First-principles data

- B2CSe [I-42d], under 5 GPa pressure: r²SCAN (remark: without LO-TO splitting) top zone-centre optical mode 995 cm^-1
- Rb2LiAgThO4 [Cm]: HSE12 (remark: doubtful) hole effective mass mh* harmonically averaged over directions 3.070 m_0
- zinc oxide: GW (G0W0@PBE) computed Eg^dir 2.022 eV; vs lab value: band gap 3.4 eV (298 K)
- ordered Y3Sn0.5Ge0.5C [Fm-3m]: GGA-PBEsol incompressibility 89 GPa